## orthorhombic VWB4 (vanadium tungsten boride) (Pmmm), -2% uniaxial strain along [100]
PBEsol results
DOS within ~0.2 eV of E_F: 0.451 states/eV per atom
energy relative to the unstrained structure: 5.972 meV atom⁻¹
uniaxial stress σ (positive in tension): -11.73 GPa

## orthorhombic Y-Pt-Mn compound YPtMn (Pmma), on the lattice of YNiMn
r2SCAN results
DOS within ~0.2 eV of E_F: 0.704 states/eV per atom

## tetragonal Sc-Rh-Sn-Al compound ScRhSnAl4 (P4/mmm), on the lattice of ScRhGaAl4
PBEsol results
DOS within ~0.2 eV of E_F: 0.315 states/eV per atom
polycrystalline shear modulus in the Voigt-Reuss-Hill approximation: 61.59 GPa
polycrystalline Young's modulus (Hill): 160.2 GPa
second-order elastic constant C11: 239.9 GPa
second-order elastic constant C12: 72.57 GPa
second-order elastic constant C13: 86.37 GPa

## rhombohedral Ru-Co-Ni-Pt compound RuCo4NiPt2 (R-3m)
r2SCAN results
DOS within ~0.2 eV of E_F: 0.918 states/eV per atom
largest single-site spin moment (m_max): 2.170 μ_B

## orthorhombic RuPd4PtSi3 (ruthenium palladium platinum silicide) (Amm2)
optB86b-vdW results
DOS within ~0.2 eV of E_F: 0.400 states/eV per atom

## tetragonal Fe-Pd-Ni compound FePd4Ni4 (I4/mmm), -1.5% biaxial strain in the (110) plane
BEEF-vdW results
DOS within ~0.2 eV of E_F: 1.021 states/eV per atom
DOS spin polarization near E_F: -71.71 %
largest single-site spin moment (m_max): 3.133 μ_B

## BaCa6 (R-3)
HSEsol results
DOS within ~0.2 eV of E_F: 1.164 states/eV per atom

## hexagonal Y2SnC (yttrium tin carbide) (P63/mmc), -3.6% uniaxial strain along [11-20], other dimensions held
HSE06 results
DOS within ~0.2 eV of E_F: 0.304 states/eV per atom
energy relative to the unstrained structure: 15.83 meV atom⁻¹
uniaxial stress σ (positive in tension): -6.365 GPa

## trigonal Nb-Ti-V compound Nb2Ti3V4 (P-3m1), +2% biaxial strain in the (0001) plane
r2SCAN+SOC results
DOS within ~0.2 eV of E_F: 1.084 states/eV per atom
energy relative to the unstrained structure: 7.121 meV atom⁻¹
average in-plane stress (σ_xx + σ_yy)/2 (tensile > 0): 3.732 GPa

## hexagonal Nb-Ni compound Nb3Ni2 (P63/mmc), +3.38% shear strain between [11-20] and [0001]
HSE06 results
DOS within ~0.2 eV of E_F: 0.738 states/eV per atom
energy relative to the unstrained structure: 4.411 meV atom⁻¹
shearing stress: 2.592 GPa

## monoclinic NbVSe4 (niobium vanadium selenide) (Pm)
LDA results
DOS within ~0.2 eV of E_F: 0.914 states/eV per atom
DOS spin polarization near E_F: -11.21 %
largest single-site spin moment (m_max): 0.523 μ_B

## orthorhombic NiSi2P3 (Imm2)
rMS-RPBEl results
DOS within ~0.2 eV of E_F: 0.218 states/eV per atom

## RuZrNbN2 (R3m)
PBEsol results
DOS within ~0.2 eV of E_F: 0.553 states/eV per atom

## rhombohedral Hf2Zr2CN3 (R-3m)
rev-vdW-DF2 results
DOS within ~0.2 eV of E_F: 0.298 states/eV per atom

## tetragonal Mn-Fe-Pt compound Mn2Fe3Pt5 (P4/mmm)
WC results
remark: not the ground state
DOS within ~0.2 eV of E_F: 0.778 states/eV per atom
DOS spin polarization near E_F: -18.59 %
largest single-site spin moment (m_max): 3.498 μ_B

## V4C2AsSe (P-6m2)
GAM results
DOS within ~0.2 eV of E_F: 0.751 states/eV per atom